1. ZnO (P63mc) with As on 6.25% of the Zn sites (2.6×10²¹ cm⁻³), periodic array of neutral dopants, at the undoped r2SCAN lattice, a competing form, site symmetry 3m: DFT (r2SCAN) (remark: not checked against measurements) energy relative to the preferred form with site symmetry m 0.86 eV, mean nearest-neighbor distance of As 1.997 Å, shortest nearest-neighbor distance of As 1.888 Å, longest nearest-neighbor distance of As 2.034 Å, displacement of As from the lattice site 0.20 Å